According to HSE06 on r²SCAN geometries, the Frank partial of interstitial type in BP [F-43m] (Burgers vector 1/3⟨111⟩, line along ⟨110⟩, fault plane (111), core structure: 5/7 ring, with every atom fourfold, dipole array with cores 16 Å apart) (remark: not checked against measurements; the cell has little or no gap, so it may not be converged; an electronic state is unsure) has a line energy (core, elastic and stacking fault parts, mean of the B and P cores) of 2.294 eV/Å. According to rev-vdW-DF2//r²SCAN+rVV10, Zr(NEtMe)4 adsorbed on α-cristobalite SiO2(101) with 4.9 single silanols per nm² (coverage 0.61 per nm², reacted: ZrC12H34N4 (with H2 from the surface, on O)) (remark: the same calculation in r2SCAN+rVV10 missed its lab check; other products may be lower) has a reactive adsorption energy from the gas (negative if exothermic) of -2.68 eV. According to LAK on r²SCAN geometries, heavily indium-doped silicon (Fd-3m, 3.12% of sites substituted, 1.5×10²¹ cm⁻³) (neutral dopants arranged periodically, fixed undoped r2SCAN cell, without spin-orbit interaction) (remark: not checked against measurements) has a spectral weight kept by the unfolded band (at the Fermi surface) of 60 %, a share of the band on In (at the Fermi surface) of 15 % and a share of the band on the replaced atom before doping (at the Fermi surface) of 3.1 %. According to binary-encounter-Bethe (BEB) theory on Hartree-Fock orbitals with an ωB97M-V threshold, gaseous Zn(OH)(dmap) (name: (1-dimethylamino-2-propoxo)(hydroxo)zinc) (remark: not checked against measurements) has a total electron-impact ionization cross section at 70 eV of 19.9 Å², a total electron-impact ionization cross section at 100 eV of 20.1 Å², a total electron-impact ionization cross section at 200 eV of 16.9 Å², a total electron-impact ionization cross section at 500 eV of 10.5 Å² and a total electron-impact ionization cross section at 1000 eV of 6.59 Å².